First-principles data

amorphous phase of In-Ga-Zn-O with 4:2:3 cation stoichiometry, O atom (of a hydroxyl; neighbours Ga at 1.95 Å (which has 3 O), Zn at 2.26 Å (4 O), In at 2.35 Å (5 O); H at 1.022 Å; 1.02 Å from the defect) at interstitial H (charge -1; as a hydroxyl; nearest metals Zn at 2.3 Å, Ga at 2.3 Å, Zn at 2.6 Å, Zn at 2.7 Å and In at 2.7 Å) | HSE06 ΔSCF on r²SCAN geometries (remark: a learned potential made the glass; metals trap two of the electrons, and in HSE06 such forms are almost never as stable as charge +1; without the cell's charged background, about 0.2 eV higher per unit of positive charge) | O 1s core-level binding energy shift relative to the O average in the defect-free film: 0.68 eV
bcc Mo(211) roughened by 0.5 monolayer of its own atoms on random lattice sites, mean of 2 samples, 146 Å² surface cell | PBEsol + Boltzmann transport (remark: the same calculation in r2SCAN missed its lab check) | surface diffuseness 1 − p (0 = fully specular): 0.782 | dρ/d(1/t) per surface in the thick-film limit, averaged over transport directions: 8.72 μΩ cm nm | (ρ_film − ρ_0)·t/2 for a thick film with two identical surfaces, j ∥ [1-1-1]: 7.50 μΩ cm nm | (ρ_film − ρ_0)·t/2 for a thick film with two identical surfaces, j ∥ [01-1]: 9.93 μΩ cm nm